Simulation summary

amorphous SiO2 with 4.1 OH per nm², reaction O-H* + Ru(EtCp)(dmpd) → O-Ru(EtCp)* + Hdmpd (Ru(EtCp)(dmpd) = (2,4-dimethylpentadienyl)(ethylcyclopentadienyl)ruthenium) at a full inhibitor layer of trimethoxy(propyl)silane (bound by Si(nPr)(OMe)3 + H* → SiC5H13O2* + CH4O; 2.8 per nm²), 1.45 nm² cell, gas at 10 Pa; transition-state theory on r2SCAN+rVV10 (remark: not checked against measurements; from a constrained structure, not a true saddle; one patch of a glass that a learned potential made; the final products' energy is unknown; the slab has a lower form; with estimated vibrations); log10 of the net rate per site in s⁻¹ at 150 °C, for this reaction in the absence of competing ones: -42.5; log10 of the net rate per site in s⁻¹ at 250 °C, for this reaction in the absence of competing ones: -34.7; log10 of the net rate per site in s⁻¹ at 350 °C, for this reaction in the absence of competing ones: -29.4
β-Si3N4(0001) surface terminated with 6.0 OH nm⁻² and 6.0 NH nm⁻², reaction N-H* + Hf(NMe2)4 → N-Hf(NMe2)3* + HNMe2 (Hf(NMe2)4 = tetrakis(dimethylamido)hafnium) at a full inhibitor layer of (dimethylamino)trimethylsilane (bound by SiMe3(NMe2) + H* → SiC3H9* + C2H7N; 2.0 per nm²), less one molecule per cell,, cell footprint 1.50 nm², gas pressure set to 10 Pa; transition-state theory on ωB97M-V//r2SCAN+rVV10 (remark: not checked against measurements; an unconfirmed saddle; other bonds change too; the slab has a lower form; with estimated vibrations); log10 of the net rate per site in s⁻¹ at 150 °C, for this reaction in the absence of competing ones: -4.4; log10 of the net rate per site in s⁻¹ at 250 °C, for this reaction in the absence of competing ones: -3.7; log10 of the net rate per site in s⁻¹ at 350 °C, for this reaction in the absence of competing ones: -3.5
clean TiN (100) facet, reaction BuCCH → C6H10* (in which its C bonds to the surface's N; BuCCH = 1-hexyne), cell footprint 1.16 nm², gas pressure set to 10 Pa; transition-state theory on optB88-vdW//r2SCAN+rVV10 (remark: r2SCAN+rVV10 missed its lab check on sticking probabilities; the product can fall back, so it assumes a further step that takes 1 s; with estimated vibrations); log10 of the net rate per site in s⁻¹ at 150 °C, for this reaction in the absence of competing ones: -3.1; log10 of the net rate per site in s⁻¹ at 250 °C, for this reaction in the absence of competing ones: -5.2; log10 of the net rate per site in s⁻¹ at 350 °C, for this reaction in the absence of competing ones: -6.5; log10 of the net rate per site in s⁻¹ at 450 °C, for this reaction in the absence of competing ones: -7.5
a-HfO2 with an OH site density of 6.7 sites/nm², reaction O-H* + HfCpCl3 → O-Hf(C5H5)Cl2* + HCl (HfCpCl3 = trichloro(cyclopentadienyl)hafnium) at a full inhibitor layer of bis(dimethylamino)dimethylsilane (bound by SiMe2(NMe2)2 + H* → SiC4H12N* + C2H7N; 1.7 per nm²), less one molecule per cell,, cell footprint 1.19 nm², gas pressure set to 10 Pa; transition-state theory on HSE06-D3(BJ)//r2SCAN+rVV10 (remark: not checked against measurements; from a constrained structure, not a true saddle; one patch of a glass that a learned potential made; the separated products may be too high; with estimated vibrations); log10 of the net rate per site in s⁻¹ at 150 °C, for this reaction in the absence of competing ones: 4.1; log10 of the net rate per site in s⁻¹ at 250 °C, for this reaction in the absence of competing ones: 4.1; log10 of the net rate per site in s⁻¹ at 350 °C, for this reaction in the absence of competing ones: 4.0
clean Ru(0001), reaction Ru(tmm)(CO)3 → C7H5O3Ru* + H* (by C-H scission; Ru(tmm)(CO)3 = tricarbonyl(trimethylenemethane)ruthenium) at a full inhibitor layer of N,N-dimethylaniline (bound by PhNMe2 → C8H10N* + ½ H2; 1.9 per nm²), cell footprint 1.57 nm², gas pressure set to 10 Pa; transition-state theory on rev-vdW-DF2//r2SCAN+rVV10 (remark: not checked against measurements; assumes that the H is carried off; the inhibitors move aside, over an unknown barrier; with estimated vibrations); log10 of the net rate per site in s⁻¹ at 150 °C, for this reaction in the absence of competing ones: -15.8; log10 of the net rate per site in s⁻¹ at 250 °C, for this reaction in the absence of competing ones: -13.0; log10 of the net rate per site in s⁻¹ at 350 °C, for this reaction in the absence of competing ones: -11.1
amorphous Al2O3 with no terminating surface groups, reaction MoF6 → MoF5* + F*, cell footprint 1.11 nm², gas pressure set to 10 Pa; transition-state theory on rev-vdW-DF2//r2SCAN+rVV10 (remark: this method missed its lab check on sticking probabilities; a higher saddle may lie on the way; one patch of a glass that a learned potential made; the adsorbed molecule has a nearly broken bond; the product can fall back, so it assumes a further step that takes 1 s); log10 of the net rate per site in s⁻¹ at 150 °C, for this reaction in the absence of competing ones: 2.5; log10 of the net rate per site in s⁻¹ at 250 °C, for this reaction in the absence of competing ones: 2.3; log10 of the net rate per site in s⁻¹ at 350 °C, for this reaction in the absence of competing ones: 2.2; log10 of the net rate per site in s⁻¹ at 450 °C, for this reaction in the absence of competing ones: 2.0
clean W(110), reaction MoCl5 → MoCl4* + Cl* at a full inhibitor layer of dichlorodimethylsilane (bound by SiMe2Cl2 → SiC2H6* + 2 Cl*; 2.0 per nm²), cell footprint 1.48 nm², gas pressure set to 10 Pa; transition-state theory on r2SCAN+rVV10 (remark: not checked against measurements; an unconfirmed saddle; the inhibitors move aside, over an unknown barrier; with estimated vibrations); log10 of the net rate per site in s⁻¹ at 250 °C, for this reaction in the absence of competing ones: 4.1; log10 of the net rate per site in s⁻¹ at 400 °C, for this reaction in the absence of competing ones: 4.1; log10 of the net rate per site in s⁻¹ at 550 °C, for this reaction in the absence of competing ones: 4.0